Ba2SrPbTe4 in P2/m by LDA -> V/N 37.4 Å³ per atom